DFT results

Within HSE06, trigonal K2SeO3 (P-3, #147) is found to have a static k value of 6.8.